DFT results

| formula | symmetry | case | method | remark | result |
|---|---|---|---|---|---|
| monoclinic hafnium oxide | - | point defect Ti(i), in the most stable geometry along its diffusion pathway | DFT (r2SCAN) | a rival form or path lies close; an unsure charge correction; not checked against measurements | relaxation volume (charge +4, Fermi level at the valence band top) 11.9 Å³; relaxation volume (charge +4, Fermi level at the conduction band bottom) 15.3 Å³ |
| monoclinic InGaZnO4 (IGZO) | P2/m | N(O)-N(O) complex, cation-ordered cell, minimum-energy defect configuration for every charge state | hybrid DFT (HSE06) | the pair may not be bound; not checked against measurements | relaxation volume (charge -2, Fermi level at the valence band top) 2.4 Å³; relaxation volume (charge -2, Fermi level at the conduction band bottom) -5.0 Å³; slope of the formation energy with tensile biaxial strain in the (001) plane (charge -2, Fermi level at the valence band top) -151 meV/%; slope of the formation energy with tensile strain under uniaxial stress along [100] (charge -2, Fermi level at the valence band top) -45 meV/% |
| β-Si3N4 | P63/m | B on Si's site next to C on Si's site, in its lowest form at each charge | DD-r²SCAN | not checked against measurements | relaxation volume (charge 0) -11.2 Å³ |
| HfSiO4 | I41/amd | interstitial Na, in the lowest form on its migration path | DFT (r2SCAN) | not checked against measurements | relaxation volume (charge +1, Fermi level at the valence band top) 7.9 Å³; relaxation volume (charge +1, Fermi level at the conduction band bottom) 11.8 Å³ |
| α-alumina | R-3c | point defect O(i), lowest formation energy configuration for each q | hybrid DFT (HSE06) | not checked against measurements | relaxation volume (charge 0) 7.7 Å³; slope of the formation energy with tensile biaxial strain in the (001) plane (charge 0) -224 meV/%; slope of the formation energy with tensile strain under uniaxial stress along [100] (charge 0, minimum over orientations) -100 meV/%; slope of the formation energy with tensile strain under uniaxial stress along [100] (charge 0, maximum over orientations) -36 meV/% |
| cubic NiSi2 (nickel disilicide) | Fm-3m | point defect W(Ni) | DFT (r2SCAN) | the real crystal may never be dilute in its defects | relaxation volume (192-site supercell) 9.1 Å³; distance from the defect atom to the nearest Si atom 2.43 Å; Bader charge of the W defect atom -0.31 e |
| hexagonal lanthanum oxide | - | point defect Mn(La), lowest formation energy configuration for each q | DD-r²SCAN | not checked against measurements | relaxation volume (charge +2, Fermi level at the valence band top) 3.5 Å³; relaxation volume (charge +2, Fermi level at the conduction band bottom) 4.5 Å³ |
| orthorhombic Ni2Si (dinickel silicide) | Pnma | point defect Co(Ni), Ni 4c site with nearest-neighbor Si at 2.29 Å | DFT (r2SCAN) | - | relaxation volume (192-site supercell) -0.6 Å³; distance from the defect atom to the nearest Si atom 2.26 Å; Bader charge of the Co defect atom -0.45 e |